Simulation summary

Within PBE0-D3(BJ), gaseous MoOBr3 is found to have a Mo-Br distance (centre to ligand) of 2.392 Å, a Mo-O distance (centre to ligand) of 1.641 Å, an intrinsic atomic orbital charge on the central Mo of 1.23 e and a Bader charge on the central Mo of 1.99 e. Within PBE0-D3(BJ), gaseous MoBr4 is found to have a Mo-Br distance (centre to ligand) of 2.370 Å, an intrinsic atomic orbital charge on the central Mo of 0.96 e and a Bader charge on the central Mo of 1.61 e.